DFT results

| Compound | Symmetry | System | Method | Remark | Result |
|---|---|---|---|---|---|
| cubic C | Fd-3m, #227 | Gd substitutional (Gd_C) | r2SCAN | this charge state isn't settled | net atomic charge of Gd from Bader analysis, defect charge state +1 1.53 e |
| anatase TiO2 | I41/amd | Gd on Ti's site | r2SCAN | - | net atomic charge of Gd from Bader analysis, defect charge state -1 2.18 e |
| zinc-blende InP | F-43m, #216 | Gd at the In position (Gd_In) | r2SCAN+rVV10 | - | net atomic charge of Gd from Bader analysis, defect charge state 0 1.72 e |
| 3C-SiC | - | Gd at the Si position (Gd_Si) | r2SCAN | - | net atomic charge of Gd from Bader analysis, defect charge state 0 1.66 e; net atomic charge of Gd from Bader analysis, defect charge state -1 1.63 e |